Calculated properties

1. Si(111) with 100% of its topmost atoms present as Si–H (one H each), band of the antisymmetric C-H stretch of CH3 bonded to Si (6 modes per cell) at the reacting site after the step Si-H* + SiMe3(NMe2) → Si-SiMe3* + HNMe2, computational cell 1.2 nm² in area: PBEsol (remark: not checked against measurements; the product may have lower forms) out-of-plane IR intensity per cell 9.7 km/mol
2. α-cristobalite SiO<sub>2</sub>(101) surface with 4.9 single silanol groups per nm², band of the rock of CH3 bonded to N (the lower in wavenumber of 2 such; 4 modes per cell) at the reacting site after the step O-H* + Hf(NEtMe)4 → O-Hf(NEtMe)3* + HNEtMe, computational cell 1.6 nm² in area: r2SCAN+rVV10 (remark: not checked against measurements; the product may have lower forms) out-of-plane IR intensity per cell 18 km/mol
3. β-Si3N4(0001) with 6.0 NH2 and 6.0 NH per nm², band of the Si-N stretch of NH2 bonded to Si (mixed with the motion of the slab's own bonds; 3 modes per cell) at the reacting site before the step N-H* + Hf(NMe2)4 → N-Hf(NMe2)3* + HNMe2, 1.5 nm² cell: PBEsol (remark: not checked against measurements) out-of-plane IR intensity per cell 45 km/mol
4. hydroxyl-terminated α-Al<sub>2</sub>O<sub>3</sub>(0001) (15.3 μ-OH/nm²), band of the bend of OH bonded to two Al and Mo (mixed with the bend of OH bonded to two Al; the 4th highest in wavenumber of 4 such; one mode per cell) at the reacting site after the step O-H* + MoOCl4 → O-MoOCl3* + HCl, computational cell 1.4 nm² in area: PBEsol (remark: not checked against measurements; the product may have lower forms; less sure, as it couples to atoms that were held; rough, from few k-points) IR intensity per cell summed over both in-plane directions 190 km/mol
5. Ge(111) with 100% of its topmost atoms present as Ge–H (one H each), band of the antisymmetric Hf-Cl stretch of Cl bonded to Hf (2 modes per cell) at the reacting site after the step Ge-H* + HfCl4 → Ge-HfCl3* + HCl, computational cell 1.2 nm² in area: rev-vdW-DF2 (remark: not checked against measurements; the product may have lower forms) out-of-plane IR intensity per cell 0.0 km/mol
6. hydroxylated m-HfO<sub>2</sub>(-111) with 2.3 terminal and 2.3 bridging OH groups per nm², band of the C-C stretch of CH bonded to two C (the 2nd highest in wavenumber of 3 such; one mode per cell) at the reacting site after the step OH* + aniline → NHPh* + H2O, computational cell 1.3 nm² in area: rev-vdW-DF2 (remark: not checked against measurements; the product may have lower forms) out-of-plane IR intensity per cell 0.0 km/mol